First-principles data

| Formula | Space group | System | Method | Result | lab value |
|---|---|---|---|---|---|
| CuTaCo₂ | P4/mmm | - | SevenNet-0 (machine-learned potential) | lowest optical phonon frequency at Γ (imaginary shown as negative) 125.7 1/cm | - |
| GeSi2 | P-3m1 | - | PBE | lowest optical phonon frequency at Γ (imaginary shown as negative) 72.78 1/cm | - |
| chalcopyrite zinc silicon diphosphide | I4̄2d | on the lattice of ZnGeP2 | PBEsol | lowest optical phonon frequency at Γ (imaginary shown as negative) 104.5 1/cm; mean high-frequency relative permittivity 10.96; long-wavelength refractive index n∞ averaged over polarisation directions 3.310 | unstrained ZnSiP2 (I-42d): electronic permittivity 9.6 (in the basal plane), refractive index 3.06 (at 900 nm, in the basal plane, 300 K) |
| NbTeSe | - | sheet | PBEsol | lowest optical phonon frequency at Γ (imaginary shown as negative) 105.3 1/cm | - |
| MgZnO2 | P3m1 | +1.5% biaxial strain in the (0001) plane | LDA | lowest optical phonon frequency at Γ (imaginary shown as negative) 139.2 1/cm; mean high-frequency relative permittivity 3.796; long-wavelength refractive index n∞ averaged over polarisation directions 1.948 | - |
| CaMgAsI | Pmm2 | +3% biaxial strain in the (001) plane | PBE+D3(BJ) | lowest optical phonon frequency at Γ (imaginary shown as negative) 41.13 1/cm | - |
| TiWO₅ | Pmc2₁ | - | SevenNet-0 (machine-learned potential) | lowest optical phonon frequency at Γ (imaginary shown as negative) 36.34 1/cm | - |
| ordered Rb₀.₅Li₀.₅Au | P4/mmm | - | PET-MAD-S 1.6 (machine-learned potential) | lowest optical phonon frequency at Γ (imaginary shown as negative) 44.63 1/cm | - |